(110) face of tungsten with 0.5 monolayer of atomic oxygen in a (2×1) superstructure on threefold-coordinated hollow sites, reaction HfCl4 → HfCl3* + Cl* (dissociative adsorption), surface cell area 1.13 nm²
functional: r2SCAN+rVV10
net Bader charge of the reacting W atom at the saddle point: 0.54 e
net Bader charge of the reacting O atom at the saddle point: -1.25 e
net Bader charge of the reacting Hf atom at the saddle point: 2.44 e
net Bader charge of the reacting Cl atom at the saddle point: -0.64 e